- substitutional Zr at a lattice site 3.4 Å below the ferromagnetic Ni(100) surface: RPBE on rescaled rev-vdW-DF2 geometries (remark: the same calculation in rev-vdW-DF2 missed its lab check on pure metals) substitution energy (Zr taken from solid Zr, Ni returned to ferromagnetic solid Ni) -0.88 eV, segregation energy (from the like site 5.2 Å deep, negative if this site is favored) 0.00 eV
- amorphous In-Ga-Zn oxide (In:Ga:Zn = 1:4:1), O atom (bonded to 2 Ga and 1 Zn; 3.99 Å from the defect) at an O vacancy with one H 2.6 Å away (charge -1; as H on metal; the missing O was bonded to 1 In and 2 Ga; the metals nearest to the vacant site are Ga at 1.4 Å, In at 1.9 Å, Ga at 2.1 Å, Zn at 3.1 Å and Ga at 3.4 Å): DFT (r2SCAN) (remark: such values missed their lab check; a learned potential made the glass; metals trap two of the electrons, and in HSE06 such forms are almost never as stable as charge +1) quadrupole coupling C_Q of ¹⁷O 5.54 MHz, field-gradient asymmetry η 0.73